{"compound": "alpha-gallium oxide", "space_group": "R-3c, no. 167", "system": "under biaxial strain of -1% in the (11-20) plane", "method": "DFT-PBE", "remark": "doubtful", "directionally averaged hole effective mass (harmonic mean) [m_e]": 1.391}